First-principles data

Ca2B2SiO7 (space group P-421m) (+2% uniaxial strain along [100], other dimensions held) was studied in DFT-HSE06, where its computed band gap equals 7.50 eV.